We ran r2SCAN on Zr3Y2N6 (C2/m) and found that its calculated Kane energy at the minimum direct band gap is 0.00 eV.
We ran r2SCAN on Ti3Hf (P6_3/mmc) and found that its density is 7.19 g/cm³, its decomposition energy ΔEd (compound minus competing phases) is 44 meV per atom, its atomisation energy per atom is 5.07 eV/atom and its DOS(EF) is 0.88 per eV per atom.
When B2 WMo (Pm-3m) is calculated with r2SCAN, the transport spin polarization (negative if minority spins dominate) is 0.00 %, the ωp,min over all directions is 7.28 eV, the maximum plasma frequency over all directions is 7.28 eV, the ρ × λ is 7.7 10⁻¹⁶ Ω m², the product of bulk resistivity and mean free path along the most favourable axis is 7.7 10⁻¹⁶ Ω m² and the highest ρλ among the transport axes is 7.7 10⁻¹⁶ Ω m².
When TcMo4Si3 (I4/mcm) (spin-orbit: if heavy) is calculated with isotropic Eliashberg theory in r²SCAN, the superconducting transition temperature from isotropic Eliashberg theory is 6.1 K.
We ran HSE06 on aluminum antimonate (Cmmm) (temperature: 300) and found that its lattice thermal conductivity along the c axis at 300 K (BTE, HSE06) is 58.40 W/m·K.
We ran r2SCAN on Ac4SbS3 (C2/m) and found that its polarization-dependent reflectance difference (555 nm) is 3 points.
We ran r2SCAN on tetragonal germanium phosphide and found that its rms Fermi velocity is 15.06 10⁵ m/s, its plasma energy along the a direction is 9.78 eV, its plasma frequency ωp along b is 9.78 eV and its Drude plasma frequency for E ∥ c is 3.09 eV.
When SnZr3O8 (P-4m2) is calculated with G0W0 from r²SCAN (with r²SCAN's spin-orbit coupling added), the calculated direct bandgap Eg,dir (G0W0 with SOC) is 5.85 eV and the calculated minimum direct gap minus fundamental gap from G0W0 with spin-orbit coupling is 0.10 eV.